First-principles data

In₂TeSe (space group Pmn2₁) was studied in MACE-MPA-0+D3(BJ) (machine-learned potential), where its bulk modulus B0 equals 24 GPa.